DFT results

According to DFT-r2SCAN, the (010) surface plane of thulium silver molybdenum oxide (TmAgMo2O8) [P2/c] (remark: 4f levels left out) has a semilocal ionisation energy of 7.45 eV and a semilocal electron affinity of 5.69 eV.
At the DFT-r2SCAN level, intermetallic La2Ni3Zn [R-3m] shows a shear modulus of 18 GPa and a Young's modulus of 51 GPa.
At the DFT-r2SCAN level, a V_{O}^{×} center in barium scandium indium oxide (Ba2ScInO5) [Ima2] shows a change of the net moment by a vacancy of 0.00 μB.
At the DFT-r2SCAN level, the (001) surface of LiMg14AlO16 [Pmmm] (remark: may be polar) shows a surface energy of 1.43 J/m2.
At the r2SCAN+rVV10 level, As24 Cr1 Sb7 Te48 [Cm] shows a computed band gap of 0.39 eV.
At the DD-RSH-CAM with spin-orbit coupling level, silver tantalum sulfide (Ag3TaS4) [P-43m] shows a computed excess of the least direct gap over the band gap by DD-RSH-CAM of 0.60 eV.
At the DFT-r2SCAN level, intermetallic Mg4Cu [P4/mbm] shows a volume of 20.4 Å³/atom.
According to DFT-r2SCAN, the (121) surface plane of hafnium titanium germanide (Hf2Ti3Ge4) [Pnma] has a work function of 4.36 eV.